HSE06 on r2SCAN+rVV10 geometries predicts that a stack of α-In2Se3-type In2S3 (fourfold side down), α-In2Se3-type In2S3 (fourfold side up) and α-In2Se3-type In2S3 (fourfold side down) (bottom to top) in AbBcA BaCcB CaAbC stacking (sites labeled bottom to top, uppercase for anions and lowercase for cations) (remark: not checked against measurements) has a layer 2 character of the conduction-band minimum (bottom layer = 1) of 45 % and a layer 3 character of the conduction-band minimum (bottom layer = 1) of 47 %.
CCSD(T)//ωB97X-D3(BJ) gives the gas-phase electron-impact dissociative ionization e + SnCl(NH2) → SnCl⁺ + NH2 + 2e (remark: not checked against measurements) a thermodynamic threshold (T = 0 K) of 10.44 eV.
PBEsol gives H diffusion along the Σ3 (111)[1-10] symmetric tilt grain boundary in fcc Rh (remark: the same calculation in r2SCAN missed its lab check) an E_m(H_i) along [1-10] of 0.46 eV and an E_m(H_i) along [11-2] of 0.46 eV.
RPBE//r2SCAN+rVV10 predicts that the reaction 1/2 F2(g) → F(surface) on F/O/Ru(0001) coadsorption system (23.8 F/nm² added to 1/4 ML of hcp-site O in a 2×2 pattern) (cell area 1.01 nm²) (remark: r2SCAN+rVV10 missed its lab check; a rebuilt layer, which a real surface needn't reach) has a mean energy of reaction for building up this coverage from zero of -2.08 eV and an incremental reaction energy, averaged from 15.9 per nm² up to this coverage of -2.06 eV.
rev-vdW-DF2 predicts that adsorbed CH3C(CH2)NC(CH3)NC(CH2)CH3 on the Ni-terminated (100) surface of δ-Ni2Si (axis convention b < a < c) (remark: this method missed its lab check) has an E_f [CH4(g)/NH3(g)/H2(g) reference] of 6.26 eV.
transition-state theory with Eckart tunneling on r2SCAN-D4//ωB97X-D3(BJ) gives the gas-phase oxygen transfer MoO2(acac)2 + CO → MoO(acac)2 + CO2 (acac: acetylacetonate) (remark: the same calculation in ωB97M-V missed its lab check on rates; spin-contaminated) a log₁₀ of the second-order rate constant (cm³ molecule⁻¹ s⁻¹) in the infinite-pressure limit at 100 °C of -25.6, a log₁₀ of the second-order rate constant (cm³ molecule⁻¹ s⁻¹) in the infinite-pressure limit at 200 °C of -23.1, a log₁₀ of the second-order rate constant (cm³ molecule⁻¹ s⁻¹) in the infinite-pressure limit at 300 °C of -21.4 and a log₁₀ of the second-order rate constant (cm³ molecule⁻¹ s⁻¹) in the infinite-pressure limit at 400 °C of -20.2.
scalar-relativistic r2SCAN predicts that an isolated P⁰–Cs⁰ atom pair (zero of energy at infinitely separated atoms, lowest electronic state obtained) (remark: not checked against measurements) has an interaction energy at a separation of 1.2 Å of 77.21 eV, an interaction energy at a separation of 1.3 Å of 52.53 eV, an interaction energy at a separation of 1.4 Å of 35.22 eV, an interaction energy at a separation of 1.5 Å of 23.31 eV, an interaction energy at a separation of 1.6 Å of 15.24 eV and an interaction energy at a separation of 1.8 Å of 6.246 eV.
B2GP-PLYP-D3(BJ)//ωB97X-D3(BJ) gives the gas-phase dissociative ionization e⁻ + W(CO)4(NCMe) → W(CO)3(NCMe)⁺ + CO + 2 e⁻ (NCMe: acetonitrile) (remark: not checked against measurements) a thermodynamic threshold (T = 0 K) of 9.03 eV.